First-principles data

formula  symmetry  system  method  calculated maximum bandgap in the neighbourhood of the Fermi energy [eV]  calculated energy gap between occupied and unoccupied states [eV]
AlB5N6  #156  gallium incorporated on the boron sublattice (site 5 of 5), doped with 5% gallium  HSE06  4.382  4.382
cesium zinc hydride Cs3ZnH5  #140  boron incorporated on the zinc sublattice, substitution level 1/4  r2SCAN  3.012  0.000